Simulation summary

TiW3Si8 (space group #47); PBEsol; lowest zone-center optical phonon frequency (negative if imaginary) 146.4 cm⁻¹; λep 0.210; electron MFP at 300 K 13.05 nm
CuAl2SbSe2 (space group #119); r2SCAN; lowest zone-center optical phonon frequency (negative if imaginary) 69.47 cm⁻¹; average κL at 300 K 7.091 W/m-K; lattice thermal conductivity κ⊥ (normal to c) at 300 K 8.180 W/m-K; direction-averaged lattice contribution to the thermal conductivity at 300 K with every element isotopically pure 7.163 W/m-K
B1 cadmium sulfide, +1% (110) biaxial strain, out-of-plane dimension fixed; HISS; calculated band gap 1.63 eV; vs experimental value: unstrained CdS (hexagonal, P63mc): band gap = 2.42 eV
MgY3O (space group #221); HISS; bulk modulus 76 GPa
BaPt3O6 (space group #65); PBEsol; cell volume per atom 12.8 Å³/atom
ordered LaAl0.25Ga0.75 (space group #8), -2% isotropic strain within the (001) plane; PBEsol; density of electronic states g(E) within roughly 0.2 eV on either side of the Fermi level 0.941 states/eV per atom; strain energy 5.940 meV/atom; mean in-plane stress σ∥ (positive = tensile) -1.868 GPa
Zn2PbSeS3 (space group Cm); PET-MAD-S 1.6+D3(BJ) (machine-learned potential); cell volume per atom 23.6 Å³/atom
CrWSb4 (space group #97); PBEsol; calculated band gap 0.00 eV